Simulation summary

RbCuC2O6 [R-3, no. 148] was studied in r²SCAN shifted to the HSE06 gap, where its calculated onset above band gap equals 0.04 eV, its onset of direct absorption at 10 per μm equals 2.09 eV and its efficiency of an ideal solar cell 0.5 μm thick by direct absorption equals 20.6 %. NaV2O4 [Pmmn] was studied in r²SCAN+U shifted to the HSE06 gap, where its calculated onset above band gap equals 0.04 eV, its onset of direct absorption at 10 per μm equals 1.88 eV, its direct absorption at 589 nm equals 21 per μm and its efficiency of an ideal solar cell 0.5 μm thick by direct absorption equals 31.1 %. Within r²SCAN+U shifted to the HSE06 gap, TaTiSr2O6 [P-1, no. 2] is found to have a calculated onset above band gap of 0.45 eV, an onset of direct absorption at 10 per μm of 2.78 eV, a direct absorption at 589 nm of 3.0 per μm and an efficiency of an ideal solar cell 0.5 μm thick by direct absorption of 17.9 %. Within r²SCAN+rVV10 shifted to the HSE06 gap, C7H7CuINO [P212121, no. 19] is found to have a calculated onset above band gap of 0.02 eV, an onset of direct absorption at 10 per μm of 2.71 eV, a direct absorption at 589 nm of 5.5 per μm and an efficiency of an ideal solar cell 0.5 μm thick by direct absorption of 27.0 %. CdTlKGeTe4 [I222, no. 23] was studied in r²SCAN+rVV10 shifted to the HSE06 gap, where its calculated onset above band gap equals 0.22 eV, its onset of direct absorption at 10 per μm equals 1.98 eV, its direct absorption at 589 nm equals 13 per μm and its efficiency of an ideal solar cell 0.5 μm thick by direct absorption equals 24.5 %. LaBaLiS3 [Pnma, no. 62] was studied in r²SCAN+rVV10 shifted to the HSE06 gap, where its calculated onset above band gap equals 0.52 eV, its onset of direct absorption at 10 per μm equals 3.81 eV, its direct absorption at 589 nm equals 0.00 per μm and its efficiency of an ideal solar cell 0.5 μm thick by direct absorption equals 2.9 %. Within r²SCAN+rVV10 shifted to the HSE06 gap, Tl2BiGaO4 [Pmn21] is found to have a calculated onset above band gap of 0.56 eV, an onset of direct absorption at 10 per μm of 3.16 eV, a direct absorption at 589 nm of 0.00 per μm and an efficiency of an ideal solar cell 0.5 μm thick by direct absorption of 7.4 %. AgHoSrTe3 [P21/m, no. 11] was studied in r²SCAN+rVV10 shifted to the HSE06 gap (remark: 4f levels left out), where its calculated onset above band gap equals 0.56 eV, its onset of direct absorption at 10 per μm equals 2.86 eV, its direct absorption at 589 nm equals 1.6 per μm and its efficiency of an ideal solar cell 0.5 μm thick by direct absorption equals 17.3 %. Within r²SCAN+rVV10 shifted to the HSE06 gap, PuCsGeSe3 [P21/m, no. 11] is found to have a calculated onset above band gap of 0.26 eV, an onset of direct absorption at 10 per μm of 2.27 eV, a direct absorption at 589 nm of 4.8 per μm and an efficiency of an ideal solar cell 0.5 μm thick by direct absorption of 26.2 %. Pb2PoS [R-3m] was studied in r²SCAN+rVV10 shifted to the HSE06 gap, where its calculated onset above band gap equals 0.27 eV, its onset of direct absorption at 10 per μm equals 1.52 eV, its direct absorption at 589 nm equals 57 per μm and its efficiency of an ideal solar cell 0.5 μm thick by direct absorption equals 18.8 %. Within r²SCAN shifted to the HSE06 gap, double perovskite RuYbSr2O6 is found to have a calculated onset above band gap of 0.01 eV, an onset of direct absorption at 10 per μm of 3.38 eV, a direct absorption at 589 nm of 0.00 per μm and an efficiency of an ideal solar cell 0.5 μm thick by direct absorption of 7.8 %. VLiCl4 [P-1, no. 2] was studied in r²SCAN+U+rVV10 shifted to the HSE06 gap, where its calculated onset above band gap equals 0.08 eV, its onset of direct absorption at 10 per μm equals 3.73 eV, its direct absorption at 589 nm equals 0.00 per μm and its efficiency of an ideal solar cell 0.5 μm thick by direct absorption equals 4.7 %. Within r²SCAN+rVV10 shifted to the HSE06 gap, ZrRbCs2Cl6 [R-3m, no. 166] is found to have a calculated onset above band gap of 0.17 eV, an onset of direct absorption at 10 per μm of 1.66 eV, a direct absorption at 589 nm of 0.00 per μm and an efficiency of an ideal solar cell 0.5 μm thick by direct absorption of 6.2 %. MnHgRbBr5 [C2/c, no. 15] was studied in r²SCAN+U+rVV10 shifted to the HSE06 gap, where its calculated onset above band gap equals 0.24 eV, its onset of direct absorption at 10 per μm equals 3.15 eV, its direct absorption at 589 nm equals 0.00 per μm and its efficiency of an ideal solar cell 0.5 μm thick by direct absorption equals 7.8 %. Within r²SCAN shifted to the HSE06 gap, NiGeS [Pca21, no. 29] is found to have a calculated onset above band gap of 0.49 eV, an onset of direct absorption at 10 per μm of 1.28 eV, a direct absorption at 589 nm of 43 per μm and an efficiency of an ideal solar cell 0.5 μm thick by direct absorption of 7.4 %. In2BiRbBr6 [R3, no. 146] was studied in r²SCAN shifted to the HSE06 gap with spin–orbit coupling, where its calculated onset above band gap equals 0.04 eV, its onset of direct absorption at 10 per μm equals 3.28 eV, its direct absorption at 589 nm equals 0.00 per μm and its efficiency of an ideal solar cell 0.5 μm thick by direct absorption equals 12.7 %.